| Compound | Space group | System | Method | Calculated electronic band gap [eV] | lab value |
|---|---|---|---|---|---|
| RhSbAs | P21/c | - | HSE06 | 0.59 | band gap 0.4 eV (ceramic, 300 to 500 K, approximate thermal gap, sintered sample, resistivity vs temperature) |
| PSeBr | No. 14 | - | HSE06 | 2.65 | - |
| BiTiSbO6 | P-31c | - | HSE06 | 3.03 | - |
| TaH3As2O9 | C2 | start: r²SCAN | GW (G0W0 from r2SCAN) | 6.16 | - |
| cesium lead triiodide | No. 194 | - | r2SCAN+rVV10 | 2.13 | - |
| TiZrTe2 | No. 187 | - | r2SCAN+rVV10 | 0.00 | - |
| GaNi | No. 191 | - | r2SCAN+rVV10 | 0.00 | - |
| shandite-type Pb2Pd3Se2 | - | - | PBEsol | 0.00 | - |
| Li3Ge4Cl11 | No. 5 | - | HSE06 | 3.21 | - |
| GaZn2CuS4 | No. 82 | - | DD-r2SCANH with spin-orbit coupling | 2.80 | - |
| LiMgH3 | Pna21 | - | HSE06 | 4.89 | - |
| ScSI | No. 59 | - | r2SCAN+rVV10 | 1.99 | - |
| CuSrP | No. 194 | - | HSE06 | 0.35 | - |
| MgHgS4C4N4 | No. 2 | - | r2SCAN | 2.41 | - |
| cuprous chloride | No. 152 | - | r2SCAN | 2.33 | CuCl (F-43m): band gap 3.35 eV |
| Ga2PbGeS6 | No. 1 | - | HSE06 | 3.40 | Ga2PbGeS6 (Fdd2): band gap 2.37 eV |